| formula | symmetry | theory | result |
|---|---|---|---|
| KNa2SbSe4 | I-42m | r2SCAN+rVV10 | enthalpy of formation -0.92 eV per atom |
| LaAu3Ga4 | No. 123 | r2SCAN meta-GGA | volume per atom 20.2 Å^3/atom |
| PaRu2Au | No. 123 | r2SCAN meta-GGA | CIELAB lightness L* 76; a* (CIELAB colour) 0.00; b* (CIELAB color) 3; colour coordinate C* (CIELAB) 3 |
| Ca3Cu2 | No. 36 | r2SCAN+rVV10 | Drude plasma energy ħΩ_p 3.47 eV; root mean square (RMS) electron velocity on the Fermi surface 4.46 ×10⁵ m/s; resistivity–mean free path product (ρλ) 19.7 ×10⁻¹⁶ Ω m²; ħω_p,min 3.12 eV; largest principal value of ωp 3.66 eV; product of resistivity and electron mean free path along the most favourable axis 17.5 ×10⁻¹⁶ Ω m² |
| delta-Y2Si2O7 | No. 62 | HSE06 hybrid DFT | calculated band gap 7.02 eV |
| Mg2Co5SiB2 | No. 127 | r2SCAN meta-GGA | nearest-neighbour bond length d(Co–B) 2.02 Å; nearest-neighbour bond length d(Co–Si) 2.37 Å; nearest-neighbour bond length d(Mg–B) 2.46 Å |
| Nb3IBr7 | No. 156 | r2SCAN+rVV10 | in-plane (ab) hole effective mass 6.6 m₀; hole mass parallel to the c-axis 17 m₀ |
| Ra2VSi2O8 | No. 100 | r2SCAN+U | magnetic moment 0.00 Bohr magnetons per atom |
| Fe2Ni3 | No. 43 | r2SCAN meta-GGA | nearest-neighbour bond length d(Fe–Ni) 2.38 Å |
| SrAuSi3 | I4mm | r2SCAN meta-GGA | mean imaginary part of the interband dielectric function from 800 to 2500 nm 17 |
| Sc8As3P3S | R-3m | r2SCAN meta-GGA | unscreened Drude ħω_p 2.36 eV; minimum principal-axis bare plasma energy ħω_p,min 2.22 eV; energy of the lowest plasmon mode 17.57 eV; solar absorptance αs (opaque) 58 %; fraction of daylight transmitted by a 10-nm-thick film 37 %; hyperbolic bandwidth 0.00 eV |
| HfNbTe4 | No. 12 | r2SCAN+rVV10 | DOS-weighted average of E − EF over occupied Te 5p states -3.02 eV |
| Ca5Ge3O11 | No. 2 | r2SCAN meta-GGA | second-order elastic constant C45 18.9 GPa; second-order elastic constant C46 0.8 GPa; second-order elastic constant C56 -2.1 GPa |
| SrCaCu2F8 | I-4 | r2SCAN meta-GGA | ratio of bulk modulus to shear modulus 2.70; longitudinal elastic wave velocity (vl) 5.18 km/s; speed of sound (transverse waves) 2.58 km/s; average sound velocity 2.90 km/s; θD 362 K; minimum lattice thermal conductivity κ_min 1.0 W/m-K |
| K7SrGd2B15O30 | No. 155 | r2SCAN meta-GGA | valence-band effective DOS at 300 K 4.5e+20 cm^-3; separation of the two highest valence bands in the VBM spin channel 0.00 eV; splitting between the highest spin-up and highest spin-down valence states 0.18 eV |
| Ba2LaRh9 | No. 166 | r2SCAN meta-GGA | 5p-projected electron count per Ba site in the occupied bands 5.9; DOS-weighted average of E − EF over occupied Ba 5p states -12.76 eV; 5d-projected electron count per La site in the occupied bands 2.0; DOS-weighted average of E − EF over occupied La 5d states -2.55 eV; 4f-projected electron count per La site in the occupied bands 0.2; DOS-weighted average of E − EF over occupied La 4f states -1.66 eV |